Computed values

MnLi2Cl4 (#121) by LDA → incompressibility 18 GPa
honeycomb layered Na3SbCo2O6, ferromagnetic alignment by r²SCAN → net spin moment 0.50 μB per atom